DFT results

compound & space group & system & theory & remark & result \\
\hline
amorphous In2O3 & - & reaction In-O + H2 → In-H + H-O of one molecule with one In-O bond, at one 2.24 Å bond picked as typical, with the attacked In bonded to 6 O, and the leaving O to 4 In at angles of 97°, 99° and 111° to the bond & r2SCAN+rVV10 & a learned potential made the glass; other bonds change too; reducing the cations instead may be far more favourable & zero-point vibrational energy correction to the reaction energy (isolated molecule and bare glass as reactants) 0.21 eV \\
pristine wurtzite ZnO(10-10) & - & F atom (in F5Mo; bonded to Mo, and to Zn of the surface; F-Mo 2.09 Å, F-surface Zn 1.94 Å) of reacted MoF6 (split into F5MoO (with O from the slab, on Zn) and F (on Zn)), coverage 0.75 × 10¹⁴ cm⁻² & HSE06 ΔSCF on r2SCAN+rVV10 geometries & its lab check passed, but had no case like this; other products may be lower & F 1s binding energy (referenced to the vacuum level of the adsorbate-free surface, calibrated to one measured line) 689.70 eV \\
β-Ga2O3 & C2/m & S on O's site next to a vacancy of Ga, charge 0, spin 1/2, on the Ga site with 4 O at a mean 1.84 Å and the O site with 3 Ga at a mean 1.87 Å, about C1 symmetry & DD-PBE0 on HSE06 geometries & a lower, rearranged state exists & total spin-up minus spin-down population of the Ga atoms 0.03 electrons; total spin-up minus spin-down population of the O atoms 0.41 electrons; total spin-up minus spin-down population of the S atoms 0.56 electrons \\
a shorted capacitor of polar (Pca21) HfO2 (001) between N-ended TiN(111) electrodes & - & 8 cation planes thick, rock-salt TiN strained to fit the film, abrupt single-domain model, polarization counted from cubic fluorite, planes counted from the interface that the polarization points away from & r2SCAN+rVV10 & not checked against measurements; an electrode reconstructed & mean QTAIM charge of the cations in cation plane 1 2.61 e; mean QTAIM charge of the cations in cation plane 2 2.65 e; mean QTAIM charge of the cations in cation plane 3 2.65 e; mean QTAIM charge of the cations in cation plane 4 2.65 e; mean QTAIM charge of the cations in cation plane 5 2.65 e; mean QTAIM charge of the cations in cation plane 6 2.66 e \\